{"formula": "Y4Pt3Au", "sg": "Pmm2, #25", "xc": "r2SCAN", "ε2^inter(0.5 eV)": 43, "ε2^inter(0.75 eV)": 44, "ε2^inter(1 eV)": 29, "ε2^inter(1.25 eV)": 26, "ε2^inter(1.5 eV)": 16, "ε2^inter(2 eV)": 8.8}
{"formula": "CaAu2GaGe", "sg": "P4/nmm, #129", "xc": "r2SCAN", "ε2^inter(3 eV)": 9.5, "ε2^inter(5 eV)": 6.5}
{"formula": "LiBi", "sg": "P4/mmm", "xc": "r2SCAN", "ε2^inter(0.5 eV)": 31, "ε2^inter(0.75 eV)": 15, "ε2^inter(1 eV)": 4.6, "ε2^inter(1.25 eV)": 2.2, "ε2^inter(1.5 eV)": 1.2, "ε2^inter(2 eV)": 0.56}
{"formula": "Pd8In2As", "sg": "Immm, #71", "xc": "r2SCAN", "ε2^inter(3 eV)": 9.5, "ε2^inter(5 eV)": 5.5}
{"formula": "SrRhPdSnSb", "sg": "P4/nmm, #129", "xc": "r2SCAN", "ε2^inter(3 eV)": 5.8, "ε2^inter(5 eV)": 6.6}
{"formula": "YMg6Al", "sg": "Amm2, #38", "xc": "r2SCAN", "ε2^inter(3 eV)": 9.0, "ε2^inter(5 eV)": 2.4}
{"formula": "Sc2Pt", "sg": "P-62m, #189", "xc": "r2SCAN", "ε2^inter(0.5 eV)": 38, "ε2^inter(0.75 eV)": 18, "ε2^inter(1 eV)": 20, "ε2^inter(1.25 eV)": 23, "ε2^inter(1.5 eV)": 19, "ε2^inter(2 eV)": 12}
{"formula": "Ba4SrAl6", "sg": "P-6m2, #187", "xc": "r2SCAN", "ε2^inter(3 eV)": 13, "ε2^inter(5 eV)": 3.9}
{"formula": "CaY3Rh8", "sg": "R3m", "xc": "r2SCAN", "ε2^inter(3 eV)": 15, "ε2^inter(5 eV)": 7.0}
{"formula": "La2Au2In", "sg": "P4/mbm, #127", "xc": "r2SCAN", "ε2^inter(3 eV)": 10, "ε2^inter(5 eV)": 5.1}
{"formula": "BiRhTe", "sg": "Pmn21", "xc": "r2SCAN", "ε2^inter(0.5 eV)": 3.4, "ε2^inter(0.75 eV)": 9.0, "ε2^inter(1 eV)": 14, "ε2^inter(1.25 eV)": 23, "ε2^inter(1.5 eV)": 27, "ε2^inter(2 eV)": 28}
{"formula": "BaPtSn3", "sg": "I4mm, #107", "xc": "r2SCAN", "ε2^inter(3 eV)": 14, "ε2^inter(5 eV)": 6.6}